Calculated properties

## Sc2Ge2Te5 (space group P-3m1), neutral V_Te defect (next to 3 Sc), 36 atoms/cell
rev-vdW-DF2 results
mean outward shift of the defect site's first shell of neighbours: 0.134 Å
largest shift of a host atom: 0.134 Å

## ZnFe2HfO6 (space group R3), neutral V_O defect (site 2 of 2), 40 atoms/cell
DFT-PBE results
mean outward shift of the defect site's first shell of neighbours: 0.105 Å
largest shift of a host atom: 0.224 Å

## HfTa2NbC4 (space group C2/m), neutral Nb_Ta defect, 32 atoms/cell
DFT (r2SCAN) results
mean outward shift of the defect site's first shell of neighbours: 0.019 Å
largest shift of a host atom: 0.021 Å

## NbTi3O8 (space group Cmmm), neutral O vacancy (site 3 of 3), 24-atom cell
DFT (r2SCAN) results
mean outward shift of the defect site's first shell of neighbours: 0.329 Å
largest shift of a host atom: 0.406 Å